{"compound": "B19 TiPd(011) slab", "space_group": "Pmma", "method": "DFT-r2SCAN", "vacuum work function [eV]": 4.1}